Computed values

| Compound | Symmetry | System | Functional | Remark | E_vac − E_CBM [eV] | experiment |
|---|---|---|---|---|---|---|
| (010)-oriented AuAlS₂ surface | P2/c, No. 13 | 7.1 Å thick film | DFT-HSE06 | - | 3.25 | - |
| (112̄0)-oriented Ga₃AlN₂P₂ surface | R3m, No. 160 | 5.3 Å thick film | DFT (LDA) | - | 4.83 | - |
| (100)-oriented CdSnWO₆ surface | P4₂nm, No. 102 | 7.3 Å thick film | DFT-HSE06 | - | 4.63 | - |
| LaHI2 | - | sheet | HSEsol | - | 2.91 | - |
| (001)-oriented La₂CrO₆ surface | C2/c, No. 15 | 12.0 Å thick film | optB88-vdW | - | 3.22 | - |
| (100)-oriented MgBeSn₂As₄ surface | I4̄, No. 82 | 11.6 Å thick film | HISS | - | 3.66 | - |
| (112̄0)-oriented MgCuAs surface | P3m1, No. 156 | 4.1 Å thick film | DFT-HSE06 | - | 3.78 | - |
| CaH2F4 | Fddd | (010) surface, 10.1 Å film | DFT-PBEsol | - | 1.54 | - |
| Y2Ge3N4O3 | - | (100) film, about 8 Å thick (on the ordered crystal's own axes), with Sb for the outermost N | DFT-HSE06 | - | 3.73 | - |
| Fr2MoOCl5 | I4mm | (100) surface, 7.3 Å film | HSEsol | - | 3.95 | - |
| (100)-oriented CaAl₂Se₄ surface | I422, No. 97 | 7.4 Å thick film | DFT-r2SCAN | - | 3.00 | - |
| CdGeN₂ | - | (010) slab, film thickness ~14 Å, plane indexed on the ordered lattice, Zn replacing the outermost Cd atoms | HISS | - | 4.37 | - |
| (110)-oriented CsVCl₆ surface | F4̄3m, No. 216 | 10.6 Å thick film | DFT-PBEsol | - | 6.17 | - |
| Pb4SnSeTe4 | I4mm | (110) surface, 6.4 Å film | DFT-PBEsol | - | 3.53 | - |
| Mg2VI6 | P-31m | sheet, 2 layers | r²SCAN+D3(BJ) | - | 3.03 | - |
| MgC2 | P42/mnm | (100) surface, 7.8 Å film | DFT-HSE06 | - | 3.48 | - |
| HfZr₂S₆ | - | two-dimensional crystal | HSE12s | - | 5.11 | - |
| (100)-oriented CdHg₄STe₄ surface | Imm2, No. 44 | 9.0 Å thick film | DFT-HSE06 | - | 4.11 | - |
| (001)-oriented CaCO₃ surface | P1̄, No. 2 | 6.2 Å thick film | mBEEF | - | 1.25 | - |
| (110)-oriented rutile TiO₂ surface | - | 6.5 Å thick film | DFT-PBEsol | - | 5.12 | TiO2 (rutile, P42/mnm): electron affinity = 4 eV |
| Pt3TeS4Se | - | sheet | r²SCAN+rVV10 | doubtful | 4.01 | - |
| (010)-oriented Mg₂AgInS₄ surface | Cm, No. 8 | 8.1 Å thick film | DFT-PBEsol | - | 4.20 | - |
| Sn2Mo2S5Se3 | Cm | sheet, 2 layers | DFT (LDA) | doubtful | 5.27 | - |
| (112̄0)-oriented Li₄SrBi₂ surface | R3̄m, No. 166 | 7.2 Å thick film | DFT-PBEsol | - | 3.61 | - |
| (110)-oriented monoclinic NiWO₄ surface | - | 7.1 Å thick film | LDA+U | not the ground state | 6.11 | - |
| CoS2O6F2 | P-3 | sheet, 2 layers | DFT-r2SCAN | - | 4.63 | - |
| YSiTe₃ | P3̄1m, No. 162 | two-dimensional crystal, thickness of 3 layers | r²SCAN+D3(BJ) | - | 4.72 | - |
| (100)-oriented SnHg₃S₄ surface | I4̄2m, No. 121 | 15.0 Å thick film | DFT-HSE06 | - | 4.09 | - |
| InGa3N2As2 | P3m1 | (11-20) surface, 7.2 Å film | DFT-PBEsol | - | 4.37 | - |
| (001)-oriented GaMoO₄F surface | P4/nmm, No. 129 | 8.0 Å thick film | SCAN+rVV10 | - | 4.88 | - |
| Pt₂SSe₃ | - | S_Pt (q = 0) center (next to 1 S and 5 Se) in a sheet, 24-atom supercell | MS2 | doubtful | 4.32 | - |
| (112̄0)-oriented KUF₆ surface | R3̄, No. 148 | 11.5 Å thick film | HISS | - | 4.71 | - |